According to r²SCAN, orthorhombic AlPd$_2$Ca$_2$ (Immm) has a mean Bader basin volume (Ca) of 14.7 Å³, a mean Bader basin volume (Pd) of 31.4 Å³ and a mean Bader basin volume (Al) of 16.6 Å³.
According to r²SCAN+rVV10, monoclinic YLa$_2$CaTe$_4$ (P2/m) has a mean Bader basin volume (Ca) of 14.3 Å³, a mean Bader basin volume (La) of 25.0 Å³, a mean Bader basin volume (Y) of 17.5 Å³ and a mean Bader basin volume (Te) of 43.3 Å³.
According to r²SCAN, Sc2IrCuGa4 (Amm2) has a mean Bader basin volume (Sc) of 11.4 Å³, a mean Bader basin volume (Ir) of 23.9 Å³, a mean Bader basin volume (Cu) of 16.3 Å³ and a mean Bader basin volume (Ga) of 16.8 Å³.
At the r²SCAN level, orthorhombic Ru$_3$Er$_2$Ge$_5$ (Ibam) shows a mean Bader basin volume (Er) of 15.6 Å³, a mean Bader basin volume (Ru) of 18.9 Å³ and a mean Bader basin volume (Ge) of 17.0 Å³.
At the r²SCAN level, orthorhombic Zn$_3$Y$_3$Ge$_2$ (Cmcm) shows a mean Bader basin volume (Y) of 17.1 Å³, a mean Bader basin volume (Zn) of 21.9 Å³ and a mean Bader basin volume (Ge) of 26.9 Å³.
According to r²SCAN+U+rVV10, monoclinic MnCaKBr$_5$ (C2/c) has a mean Bader basin volume (K) of 23.4 Å³, a mean Bader basin volume (Ca) of 13.8 Å³, a mean Bader basin volume (Mn) of 15.2 Å³ and a mean Bader basin volume (Br) of 43.2 Å³.
According to r²SCAN, monoclinic Gd$_2$BaSi$_3$O$_{10}$ (P2$_1$/m) has a mean Bader basin volume (Ba) of 25.3 Å³, a mean Bader basin volume (Gd) of 14.8 Å³, a mean Bader basin volume (Si) of 2.8 Å³ and a mean Bader basin volume (O) of 15.9 Å³.
At the r²SCAN level, monoclinic Au$_5$Rb$_6$Cl (C2/m) shows a mean Bader basin volume (Rb) of 29.9 Å³, a mean Bader basin volume (Au) of 53.6 Å³ and a mean Bader basin volume (Cl) of 42.3 Å³.